Compound & Space group & System & Method & Remark & Result \\
\hline
monoclinic ZrO$_{2}$ & - & H–Nb defect pair (H$_{\mathrm{i}}$–Nb$_{\mathrm{Zr}}$), charge +1, C1 symmetry, local vibrational mode: the highest of 2, mainly a stretch of O-H & DFT-r2SCAN & - & deuterium isotopic shift Δν in the harmonic approximation (D substituted for the defect H) -948.6 cm-1; harmonic isotopic frequency ratio ω_H/ω$_{D}$ (D substituted for the H atom of the defect) 1.375; ¹⁶O → ¹⁸O isotope shift of the harmonic frequency for an O atom 0.98 Å from the defect H atom -11.0 cm-1 \\
gaseous RhMe2 & - & name: dimethylrhodium & binary-encounter-Bethe (BEB) theory on G0W0 levels//ωB97X-D3(BJ) & not checked against measurements & total ionization cross section at an incident electron energy of 70 eV 14.7 Å²; total ionization cross section at an incident electron energy of 100 eV 14.2 Å²; total ionization cross section at an incident electron energy of 200 eV 11.3 Å²; total ionization cross section at an incident electron energy of 500 eV 6.64 Å²; total ionization cross section at an incident electron energy of 1000 eV 4.03 Å² \\
amorphous indium zinc oxide with an atomic In:Zn ratio of 5:1 & - & H atom (of a hydroxyl; nearest O at 0.994 and 1.79 Å; its O has Zn at 2.07 Å (which has 4 O), In at 2.14 Å (5 O)) at interstitial H (charge -1; as a hydroxyl; nearest metals Zn at 2.5 Å, In at 2.6 Å, In at 2.9 Å, In at 2.9 Å and In at 3.0 Å) & DFT-r2SCAN & such values missed their lab check, which had only other elements; a learned potential made the glass; it may ionize in a larger cell; metals trap two of the electrons, and in HSE06 such forms are almost never as stable as charge +1 & ²H quadrupole coupling constant C_Q 0.210 MHz; asymmetry parameter η of the electric field gradient tensor 0.08 \\
ferroelectric orthorhombic HfO$_{2}$ & - & O–Ti defect pair (O$_{\mathrm{i}}$–Ti$_{\mathrm{Hf}}$), charge +1, spin 1/2, about C1 symmetry, nucleus: O with 1 Ti at 2.04 Å and 2 Hf at 2.04 to 2.17 Å, 2.43 Å from the atom with the most spin & DFT-HSE06 & this charge is never the stable one; the electron may be partly the host's own; the sign means little, as η is near 1 & ¹⁷O C$_{Q}$ -1.79 MHz; η$_{Q}$ 0.90 \\
adsorbate-free Co (0001) facet & - & surface Co atom (bonded to 9 Co, and to Mg of the adsorbate; 0.1 Å below the adsorbate-free surface's top heavy atom; one of 3 alike) beside intact adsorbed MgCp2, adsorbate coverage of 1.19 per nm² & PBEsol ΔSCF on r2SCAN+rVV10 geometries & its lab check passed, but had no case like this; partly dissociated, with a bond stretched by over 18%; its calibration, in a metal, may not carry over; at best metastable, as a reacted form is lower; about the mean of a spin-split line & Co 2p3/2 core-level binding energy (CLBE, Fermi-level reference, aligned to one measured peak) 778.20 eV \\
1.4×10²¹ cm⁻³ Cd-doped GaAlAs$_{2}$ (P-4m2 host, Al-site dopant fraction 12.5%) & - & ordered alloy, periodic dopants in charge state q = 0, undoped lattice parameters from r2SCAN, w/o SOC & DFT-r2SCAN & not checked against measurements & band-unfolding weight on the Fermi surface 67 %; site-projected band weight on Cd (Fermi surface) 6.8 %; projection of the pristine host band onto the atom the dopant replaces, at the Fermi surface 1.1 % \\
ethanol adsorbed on clean Cu(110) & - & molecular adsorbate, areal density 0.93 nm⁻² & rev-vdW-DF2 & the same calculation in r2SCAN+rVV10 missed its lab check & ΔE$_{ads}$ (negative means binding) -0.68 eV \\
rutile SnO$_{2}$ & - & Nb–Al defect pair (Nb$_{\mathrm{Sn}}$–Al$_{\mathrm{Sn}}$), charge +1, spin 1/2, about Cs symmetry, nucleus: Sn with 6 O at 2.01 to 2.22 Å, 2.22 Å from the atom with the most spin & PBEsol on HSE06 geometries & the isotropic part lacks core polarization & isotropic component of the tin-119 hyperfine tensor 117 MHz; A$_{dip}$(¹¹⁹Sn) (A∥ = A$_{iso}$ + 2A_dip) 3.22 MHz \\
nitrogen at the coincidence-lattice interface of iridium (111) with the (0001) face of β-phase Si$_{3}$N$_{4}$ & - & solute coverage 1 atom per 1.60 nm², 25:3 coincidence cell, 30° rotation, Si$_{3}$N$_{4}$ strained 3.2% and 3.2% & DFT-PBEsol & the same calculation in r2SCAN missed its lab check; an idealized interface, with no sites tried inside the Si3N4; may include a gain of the host's own; the fracture surfaces are metastable & Rice-Wang embrittlement energy per solute atom, signed negative for embrittlers and positive for cohesion enhancers, solute ending up on the Ir fracture surface -0.28 eV \\
reaction Rh(hfac)(CO)2* → Rh(hfac)(CO)* + CO* on Rh(211) precovered with 5.6 NH per nm² & - & 1.78 nm² cell, hfac: hexafluoroacetylacetonate & harmonic transition-state theory on RPBE//rev-vdW-DF2 & may be too fast, as any rise to the separated fragments isn't counted; the reactant is unbound in this method, so this means little & log10(k$_{f}$/s⁻¹) at 200 °C 13.0; log10(k$_{f}$/s⁻¹) at 300 °C 13.1; log10(k$_{f}$/s⁻¹) at 400 °C 13.1 \\
an extra Au atom in organosilicate glass (SiCOH) with CH2 as a quarter of its bridges & - & charge 0, mean over cells' lowest sites & PBEsol on r2SCAN geometries & not checked against measurements; the glass is a bond-switching model & dissolution energy relative to bulk Au 3.21 eV; solution energy (atomic Au reference) -0.52 eV \\
reactant complex of the gas-phase protolysis Al(CH3CH(CH3)O)(CH3)2 + CH3SH → Al(CH3CH(CH3)O)(CH3S)(CH3) + CH4 & - & singlet state & PW6B95-D3(BJ)//ωB97X-D3(BJ) & not checked against measurements & enthalpy relative to the separated reactants at 298 K -56.1 kJ/mol \\
outward diffusion of N at the Ru(10-10) surface & - & the most weakly bound atom of an adsorbed layer of 10.1 N atoms/nm² (7 per cell), with the others left on the surface, from its most stable site 2.15 to 4.3 Å deep to that up to 2.15 Å deep & RPBE on rescaled rev-vdW-DF2 geometries & not checked against measurements; the saddle leads to a state with another adatom moved & ZPE-uncorrected overall barrier 0.93 eV \\
splitting of GaCl$_{2}$(H$_{2}$O)-OGa(OH)$_{2}$(H$_{2}$O) (Ga$_{2}$O$_{3}$ model cluster) at the Ga–O bond by H$_{2}$O$_{2}$ (its O–O bond remaining unbroken) under aqueous conditions & - & 3 additional explicit water molecules, 1 M etchant, pathway in which the metal first binds the incoming group & ωB97M-V/SMD//B3LYP-D4 & this method missed its lab check; the metal has fewer neighbors than in many solids, so may react far more easily than its film; the metal may hold too few waters; ωB97M-V's barriers on metals are below measured ones; forms with a further bridge, which can be much lower, were left out & Gibbs energy of activation at 25 °C taken as the largest increase from the reactants or any preceding minimum 30.9 kJ/mol; base-10 logarithm of the per-bond Eyring rate in s⁻¹ at 25 °C and an etchant concentration of 1 mol L⁻¹ 7.4 \\
cluster of 3 palladium atoms on a silanized, (101)-oriented α-cristobalite SiO$_{2}$ substrate with 2.4 trimethylsilyloxy and 2.4 OH groups per square nanometre & - & most stable isomer lying flat on the surface & r2SCAN+rVV10 & may include a change of the surface itself; an atom lies within the surface; the flat form isn't level & shortest Pd-Pd distance in the cluster 2.47 Å; nearest-neighbour distance to surface H 1.99 Å; net atomic charge summed over the cluster, Bader method 0.02 e; net Hirshfeld spin moment of the cluster 0.0 μ_B; E$_{adh}$, frozen free-cluster reference (positive = bound) 2.34 eV \\
H2Se adsorbed on bare C54-TiSi2(001) & - & coverage 0.64 per nm², reacted: split into SeH (on Si and Ti) and H (on Si and Ti), 1 Se-H bond opened & rev-vdW-DF2 & not checked against measurements; the thin slab distorts; the surface is metastable, as it has a lower form; other products may be lower & reactive adsorption energy from the gas (negative if exothermic) -1.91 eV \\
SiHCl$_{2}$–H bond-breaking step SiH$_{2}$Cl$_{2}$* → SiHCl$_{2}$* + H* on Si-terminated t-WSi$_{2}$(112) with 9.6 CO nm⁻² preadsorbed & - & surface cell area 1.24 nm² & RPBE//rev-vdW-DF2 & the surface itself rearranges; the layer rearranges into a lower form than its reference; the layer has a lower arrangement that the search missed; counts from the reactant's rearranged layer; the top may be too high, as its layer is in a higher form than the reactant's; the search may have missed a lower arrangement of the layer; may include a further rebuilding of the surface; the layer is metastable; only an estimate, as no saddle converged; the reactant is unbound in this method, so this means little & energy barrier for the surface reaction from the adsorbed initial state 2.41 eV \\
glassy Ga$_{2}$O$_{3}$ & - & O atom (bonded to 3 Ga; 3.65 Å from the defect) at interstitial H (charge -1; as a hydroxyl; nearest metals Ga at 2.5 Å, Ga at 2.5 Å, Ga at 2.7 Å, Ga at 3.2 Å and Ga at 3.2 Å) & LAK on r2SCAN geometries & such values missed their lab check; a learned potential made the glass; metals trap two of the electrons & ¹⁷O NMR quadrupolar coupling parameter C_Q 4.89 MHz \\
4H-SiC & P6$_{3}$mc & Ti–Cl defect pair (Ti$_{\mathrm{Si}}$–Cl$_{\mathrm{C}}$), 4H polytype, charge -1, spin 1, on the quasi-cubic site of C and the quasi-cubic site of Si, about Cs symmetry, nucleus: C with 3 Si at 1.81 to 1.82 Å and 1 Ti at 2.05 Å, 2.05 Å from the atom with the most spin, mean of 3 alike & r2SCAN on HSE06 geometries & - & Voronoi spin population of the atom 0.036 electrons \\
amorphous InGaZnO4 with 6.9 OH per nm² & - & band of the O-H stretch of OH bonded to Ga (one mode per cell) at the reacting site before the step O-ZrCl3* + H2O → O-ZrCl2(OH)* + HCl (earlier: ZrCl4 binds at O-H and loses Cl as HCl), 1.2 nm² cell & r2SCAN+rVV10 & such values missed their lab check in r2SCAN+rVV10; one small patch, and a learned potential made the glass; other bonds also changed, which the equation doesn't show & harmonic wavenumber 3798 cm-1; band position with Morse anharmonic correction 3612 cm-1; vibrational wavenumber in the harmonic approximation with hydrogen exchanged for deuterium 2765 cm-1 \\
Si$_{3}$H$_{8}$* dissociation to SiH$_{3}$SiH$_{2}$SiH$_{2}$* + H* on the (100) face of Ni-terminated δ-Ni$_{2}$Si, axes chosen so that b < a < c, carrying 5.7 Cl per nm² & - & surface cell area 1.05 nm² & RPBE//rev-vdW-DF2 & not checked against measurements; an adsorbed state may be short-lived; it may split as it lands; an adsorbate has partly split & reaction energy for separately adsorbed reactants and products -0.07 eV \\
reactant complex of the gas-phase protolysis Co(Me-amd)2 + HCOOH → Co(Me-amd)(HCOO) + HMe-amd & - & quartet; HMe-amd: N,N'-dimethylacetamidine, Me-amd: N,N'-dimethylacetamidinate & ωB97X-D3(BJ) & - & H-N bond distance (bond that forms during the reaction) 1.73 Å; H–N Mayer BO (bond made in the reaction) 0.08 \\
Al(NMe2)3 adsorbed on Si(111), with one H on each top Si atom & - & molecular adsorbate, areal density 0.87 nm⁻² & ωB97M-V//r2SCAN+rVV10 & not checked against measurements; counts from the monomer, though the vapour can be largely dimers & ΔE$_{ads}$ (negative means binding) -0.74 eV \\
HfZrO$_{4}$ & Pc & Pt-on-Hf substitution, polar orthorhombic phase, Hf and Zr in alternate (001) planes, charge -1, spin 1/2, about C1 symmetry, nucleus: Hf with 7 O at 2.06 to 2.25 Å, 3.57 Å from the atom with the most spin & PBEsol on HSE06 geometries & - & Voronoi spin population of the atom 0.001 electrons \\